DFT results

| Formula | Symmetry | System | Functional | Remark | M_tot per cell [Bohr magnetons] | Highest spin moment of any atom [Bohr magnetons] |
|---|---|---|---|---|---|---|
| MnIn2HfO6 | R3, #146 | neutral hafnium-on-manganese antisite, 40 atoms per supercell | r2SCAN | - | 15 | 4.517 |
| BaAg2TiF8 | P2/m | Ga substituting for Ti, 1 in 4 | r²SCAN+D3(BJ)-ATM | - | 1 | 0.118 |
| pyrite-type SiN2 | - | selenium incorporated on the nitrogen sublattice, site fraction 1/16 | AM05 | - | 1 | 0.297 |
| RbSnCl3 | R-3, #148 | thallium incorporated on the tin sublattice, with 25% thallium | r²SCAN+D3(BJ) | - | 1 | 0.299 |
| SrAl2Se4 | Cccm | Ge substituting for Al, 1 in 16 | r2SCAN | - | 1 | 0.170 |
| LiTl2FeF6 | Fm-3m, #225 | neutral fluorine vacancy defect, 40 atoms per supercell | PBEsol | - | 19 | 3.936 |
| chalcopyrite AgAlTe2 | - | tungsten incorporated on the silver sublattice, site fraction 1/8 | r²SCAN+D3(BJ) | doubtful: a missing or small moment may come from starting with too little spin, or none | 1 | 0.503 |
| zircon-type BiVO4 | - | nickel incorporated on the bismuth sublattice, site fraction 1/8 | vdW-DF2 | - | 3 | 1.796 |